DFT results

isolated Hf adatom on Cl-terminated Si(100)-(2×1) (one Cl per dimer atom) | GGA-PBEsol (remark: the same calculation in r2SCAN+rVV10 missed its lab check on barriers; the adatom is metastable, as it's lower once it enters or rearranges the surface; it may sink or react before it hops; it lies within the top layers, so is no ordinary adatom; probably depends on the cell's size) | activation energy for adatom hopping along the easiest direction: 0.579 eV
otherwise clean Si(001)-(2×1) with all first-layer atoms being Ge, reaction SiHCl* → SiCl* + H* (decomposition of an adsorbed fragment; the group's H moves to a surface Ge atom that is bonded to its site) bridging neighbouring atoms of two dimers in one row (Ge and Ge), 2.36 nm² slab cell | RPBE//r2SCAN+rVV10 (remark: r2SCAN+rVV10 missed its lab check on barriers; the reference surface relaxed to a lower form) | activation barrier: 0.85 eV
wurtzite ZnO (space group P63mc), S on O's site next to a vacancy of Zn, charge -1, spin 1/2, about Cs symmetry, nucleus: O with 3 Zn at 1.89 to 1.90 Å, 3.01 Å from the atom with the most spin, mean of 2 alike | PBEsol on HSE06 geometries (remark: this charge is never the stable one) | isotropic hyperfine parameter a for ¹⁷O: -14.8 MHz | axial component of the ¹⁷O hyperfine tensor, (A∥ − A$_{iso}$)/2: -16.2 MHz | ¹⁷O C$_{Q}$: 2.68 MHz | integrated spin magnetization in the atom's Voronoi volume: 0.106 electrons
MgO (rock salt) with 2 of Mg substituted by Ge plus 2 Mg-site vacancies in 16 formula units, energetically most favorable arrangement found, stress-free cell (P4mm) | r2SCAN+rVV10 (remark: not checked against measurements) | average Mg–ligand bond length: 2.086 angstrom | shortest Mg–X bond (X = any bonded atom): 1.975 angstrom | ECN of Mg: 5.8 | maximum Mg displacement from the ideal position: 0.13 angstrom | average Ge–ligand bond length: 1.897 angstrom | shortest Ge–X bond (X = any bonded atom): 1.861 angstrom
reaction TiCpCl3* → TiCl3* + (Cp)* on Al-terminated γ-TiAl(110) precovered with 6.6 H per nm², simulation cell of 1.37 nm² in the surface plane | r2SCAN+rVV10//rev-vdW-DF2 (remark: the same calculation in rev-vdW-DF2 missed its lab check on clean surfaces' barriers; the energy of spin polarization is rev-vdW-DF2's; counts from the reactant's rearranged layer; the top may be too high, as its layer is in a higher form than the reactant's; DFT didn't follow the whole path; the slab's lower magnetic state isn't used; it binds differently on the clean surface; the clean surface's value is doubtful) | ΔE$_{TS}$ relative to the clean surface (gas-phase reference for both): -0.97 eV
a-SiO$_{2}$ surface at a coverage of 4.1 OH/nm², band of the antisymmetric Hf-Cl stretch of Cl bonded to Hf (one mode per cell) at the reacting site after the step O-H* + HfCl4 → O-HfCl3* + HCl, lateral cell size 1.5 nm² | GGA-PBEsol (remark: one small patch, and a learned potential made the glass; the product may have lower forms) | mean bond distance of the stretching bonds: 2.387 angstrom
Al3 Ni2 (space group P-3m1), neutral point defect V$_{\mathrm{Ni}}$, chemical potentials bounded by the elemental phases or spontaneous vacancy formation, competing compounds not considered | PBEsol on r2SCAN geometries (remark: not checked against measurements) | defect formation energy (Ni-rich): 2.05 eV | defect formation energy (Al-rich): 0.50 eV
bare anatase TiO2(101), surface Ti atom (bonded to 5 O, and to Cl of the adsorbate; 0.8 Å below the adsorbate-free surface's top heavy atom; one of 3 alike) beside intact adsorbed HfCl4, coverage 0.86 per nm² | HSE06 ΔSCF on r2SCAN+rVV10 geometries (remark: its lab check passed, but had no case like this; less sure, as electrons probably drifted into a level that the hole pulls down; less sure for a transition metal in a compound) | binding energy offset of the titanium 2p3/2 photoemission peak from the substrate's own peak: -0.03 eV